First-principles data

According to scalar-relativistic ωB97M-V, the Ta–Pb pair (neutral atoms, isolated) (lowest state identified, atoms colliding head-on, vs. initial relative kinetic energy) (remark: not checked against measurements; lacks spin-orbit coupling, which matters here) has a distance of closest approach (at 1 eV) of 2.156 Å, a distance of closest approach (at 3 eV) of 2.042 Å, a distance of closest approach (at 10 eV) of 1.831 Å, a distance of closest approach (at 30 eV) of 1.585 Å and a distance of closest approach (at 100 eV) of 1.290 Å.
According to scalar-relativistic CCSD(T), the Co–Rh pair (neutral atoms, isolated) (lowest state identified, atoms colliding head-on, vs. initial relative kinetic energy) (remark: not checked against measurements; less sure, as one determinant describes the pair poorly) has a distance of closest approach (at 1 eV) of 1.686 Å, a distance of closest approach (at 3 eV) of 1.612 Å and a distance of closest approach (at 30 eV) of 1.253 Å.
According to scalar-relativistic MP2, the Lu–Pb pair (neutral atoms, isolated) (lowest state identified, atoms colliding head-on, vs. initial relative kinetic energy) (remark: not checked against measurements) has a distance of closest approach (at 300 eV) of 1.020 Å.